{"formula": "ScZn3P3", "sg": "P63/mmc", "xc": "DFT (r2SCAN)", "electrons per atom (filled shells, Sc 3d)": 1.8, "band centre from the valence band top (filled shells, Sc 3d) [eV]": -3.46, "electrons per atom (filled shells, Zn 3d)": 10, "band centre from the valence band top (filled shells, Zn 3d) [eV]": -7.67, "electrons per atom (filled shells, P 3p)": 4.6, "band centre from the valence band top (filled shells, P 3p) [eV]": -3.36}
{"formula": "GaMg3Sc4", "sg": "P4/mmm", "xc": "DFT (r2SCAN)", "plasma frequency [eV]": 2.66, "rms Fermi velocity [×10⁵ m/s]": 2.92, "resistivity times mean free path [×10⁻¹⁶ Ω m²]": 22.8, "lowest plasma frequency [eV]": 2.33, "highest plasma frequency [eV]": 2.82, "resistivity times mean free path along best axis [×10⁻¹⁶ Ω m²]": 20.5}
{"formula": "Ga3ZnIr4Sr2", "sg": "P-4m2", "xc": "DFT (r2SCAN)", "states at the Fermi level [per eV per atom]": 0.34}
{"formula": "PdRh3Si2", "sg": "Pmc21", "xc": "DFT (r2SCAN)", "volume [Å³ per atom]": 13.5}